Calculated properties

V_O near the HfO2/GaN(0001) interface, 0.8 Å into the amorphous HfO2 from interface 1, the Ga face, (0001), of GaN against HfO2, total charge +2, reaction: H in the O vacancy + H on a nearby anion → the vacancy + H2 | HSE (remark: one path at one site in one model; may include a change elsewhere in the stack; not checked against measurements) | reverse barrier: 0.30 eV
Si(110):H (1 H per top Si), etch step (*Si)SiF3 → *SiF + SiF2(g) (SiF2 leaving; once the site has reacted with 2 HF), 1.25 nm² surface cell | RPBE//r²SCAN+rVV10 (remark: r2SCAN+rVV10 missed its lab check on barriers; a lower path may exist; may include the relief of strain in an etched pit) | reverse barrier (from the adsorbed products): 1.69 eV
pristine MgO(100), etch step CCl4(g) → CCl3 (on 2 Mg) + Cl (on 2 Mg), where the CCl3 is held only through its Cl, with no bond from its C to the surface (CCl4 breaking its C-Cl bond), 1.41 nm² surface cell | HSE06-D3(BJ)//r²SCAN+rVV10 (remark: not checked against measurements; a far lower form of the product probably exists; the saddle may be that of another motion) | reverse barrier: 0.03 eV
Si dangling bond back-bonded to three Si atoms near the HfO2/Si(001) interface, 0.6 Å into the Si from interface 1, the upper (001) face of Si against HfO2, total charge 0, reaction: Si-F + H2O → Si-OH + HF | HSE (remark: one path at one site in one model; the bonds that change differ from those named; an end point may not be fully relaxed; more than one step, with one saddle converged; the path dips below its end; not checked against measurements) | reverse barrier: 0.42 eV
F/NH-terminated β-Si3N4(0001) (6.0 F/nm², 6.0 NH/nm²), etch step (*N)2SiF2 + HCl(g) → (*N)SiClF2 + *NH (HCl breaking the Si-N back bond; once the site has reacted with 1 HF; the site also has a dative bond to *NH2), 1.50 nm² surface cell | rev-vdW-DF2//r²SCAN+rVV10 (remark: r2SCAN+rVV10 missed its lab check on barriers; other bonds change too) | reverse barrier: 2.82 eV
silicon dangling bond back-bonded to three oxygen atoms near the interface of SiO2 with Si(110), 4.3 Å into the amorphous SiO2 from interface 2, total charge 0, reaction: Si-H + H2O → Si-OH + H2 | HISS (remark: one path at one site in one model; may include a change elsewhere in the stack; not checked against measurements) | reverse barrier: 2.30 eV
bare GaN(10-10), etch step PF3(g) → F (on 1 Ga) + PF2 (on 1 Ga and 1 N), with the surface's Ga-N formed, and Ga-N parted (PF3 breaking its P-F bond), 0.99 nm² cell | RPBE//r²SCAN+rVV10 (remark: not checked against measurements; the path starts from an adduct; the saddle covers only a later part of the step; the saddle covers only part of the step) | reverse barrier: 1.44 eV
threefold-coordinated C atom (Si_3≡C•) near the interface of SiO2 on polar 4H-SiC faces, 0.8 Å into the 4H-SiC from interface 2, the C face, (000-1), of 4H-SiC against SiO2, total charge +1, reaction: C-H → bare C + H on a nearby anion | HISS (remark: one path at one site in one model; the products have a lower arrangement; the same calculation in HSE06 missed its lab check) | reverse barrier: 0.81 eV